Calculated properties

At the PBE+D3(BJ) level, a 2D sheet of NbW$_2$S$_5$Se (Cm, monoclinic) (1-layer slab) shows a mean distance to the closest neighbouring atom of 2.429 Å, a distance between the outermost atomic planes of 3.322 Å, an a-axis length of 3.242 Å and a b-axis length of 16.84 Å.